We ran DFT (r2SCAN) on MnFeGa2(1 0 3) [P4/mmm, tetragonal] and found that its surface formation energy is 1.42 J m-2. When V6GeP(3 2 1) [Pm-3, cubic] is calculated with DFT (r2SCAN), the surface formation energy is 2.61 J m-2. We ran DFT (r2SCAN) on LaCu2GaGe(1 0 3) [P4/nmm, tetragonal] and found that its surface formation energy is 1.23 J m-2. We ran r²SCAN+rVV10 on antiperovskite Sr3GeO(1 0 0) [Pnma, orthorhombic] and found that its surface formation energy is 0.75 J m-2. We ran r²SCAN+U on HoAlO3 perovskite(1 2 1) and found that its surface formation energy is 1.72 J m-2. When the (021) surface of Mg2Ni7 [C2/m] is calculated with DFT (r2SCAN), the surface formation energy is 1.96 J m-2. We ran DFT (r2SCAN) on Mg3Te2Se(1 0 1) [Cc, monoclinic] and found that its surface formation energy is 0.42 J m-2. We ran DFT (r2SCAN) on the (12-32) surface of rhombohedral BaTiO3 [R3m] and found that its surface formation energy is 1.06 J m-2. When A-La2O3(01-11) is calculated with DFT (r2SCAN), the surface formation energy is 0.76 J m-2. We ran DFT (r2SCAN) on wurtzite InN(11-20) [P6_3mc, hexagonal] and found that its surface formation energy is 1.53 J m-2. We ran r²SCAN+rVV10 on Pb4SnTeS4(0001) [R3m, rhombohedral] and found that its surface formation energy is 0.40 J m-2. When the (001) surface of SiClF3 [Cmc21] is calculated with r²SCAN+rVV10, the surface formation energy is 0.11 J m-2. We ran r²SCAN+rVV10 on the (10-1) surface of P4O7Se [P21/c] and found that its surface formation energy is 0.12 J m-2. We ran r²SCAN+rVV10 on HgBiAs(0001) [P3m1, trigonal] and found that its surface formation energy is 0.44 J m-2. When a (20-21) slab of nickeline (NiAs) [P6_3/mmc, hexagonal] (spin-unpolarized) is calculated with DFT (r2SCAN), the surface formation energy is 0.91 J m-2. When orthorhombic CaH2(1 0 2) is calculated with DFT (r2SCAN), the surface formation energy is 0.59 J m-2. When the (011) surface of As4S3 [Pnma] is calculated with r²SCAN+rVV10, the surface formation energy is 0.14 J m-2. We ran DFT (r2SCAN) on V2GeC(10-12) [P6_3/mmc, hexagonal] and found that its surface formation energy is 2.11 J m-2. When Ba3Ta4O12(3 1 0) [Im-3m, cubic] is calculated with DFT (r2SCAN), the surface formation energy is 1.29 J m-2. We ran DFT (r2SCAN) on Li2Nd3In4(1 1 1) [Amm2, orthorhombic] and found that its surface formation energy is 1.06 J m-2. We ran DFT (r2SCAN) on Th4Pd15Cd(1 1 5) [P4/mmm, tetragonal] and found that its surface formation energy is 1.36 J m-2. We ran DFT (r2SCAN) on LuTa7O19(0001) [P-6c2, hexagonal] and found that its surface formation energy is 1.56 J m-2. When the (001) surface of MgSnN2 [Pna21] is calculated with DFT (r2SCAN) (remark: may be polar), the surface formation energy is 2.20 J m-2. When the (110) surface of Fe7Co [Im-3m] is calculated with DFT (r2SCAN), the surface formation energy is 2.56 J m-2. When Ba4Ir2O9(01-12) [P-3m1, trigonal] is calculated with DFT (r2SCAN), the surface formation energy is 0.50 J m-2. We ran r²SCAN+rVV10 on PF5(21-31) [P6_3/mmc, hexagonal] and found that its surface formation energy is 0.12 J m-2. We ran DFT (r2SCAN) on MnZnGa(10-12) [P6_3/mmc, hexagonal] and found that its surface formation energy is 0.96 J m-2. When the (221) surface of Mo6ZnSi [Pm-3] is calculated with DFT (r2SCAN), the surface formation energy is 3.06 J m-2. When NaNbS6(0 1 0) [Cc, monoclinic] is calculated with r²SCAN+rVV10, the surface formation energy is 0.24 J m-2. When the (10-1) surface of Mn6Fe7 [C2/m] is calculated with DFT (r2SCAN), the surface formation energy is 2.20 J m-2. When the (1-12) surface of PdSeI2 [P-1] is calculated with r²SCAN+rVV10, the surface formation energy is 0.22 J m-2. When the (201) surface of CuPS3 [P42/mnm] is calculated with r²SCAN+rVV10 (remark: perhaps lowered by a distortion), the surface formation energy is 0.31 J m-2.